First-principles data

r²SCAN+rVV10 run on hydroxylated β-Ga2O3(010), with 5.8 terminal OH and 5.8 bridging OH per nm², Ga atom (in C2H6GaO; bonded to O and C, and to 2 O of the surface) of the adsorbed product of the step O-GaMe2* + N2O → O-GaMe(OMe)* + N2 (earlier: GaMe3 binds at O-H and loses Me as CH4), coverage 0.73 per nm² (remark: the product may have lower forms) finished: Ga–O bond length = 1.89 angstrom, Ga–C bond length = 1.94 angstrom, shortest Ga–O bond length to the surface = 1.84 angstrom, Ga-O bond length to surface (max) = 1.96 angstrom, height above the topmost non-hydrogen atom of the adsorbate-free surface = -0.1 angstrom